DFT results

[DFT (r2SCAN)] cubic Si7C in P-43m: rms displacement along one axis at 298 K (Si) = 0.073 Å, rms displacement along one axis at 298 K (C) = 0.073 Å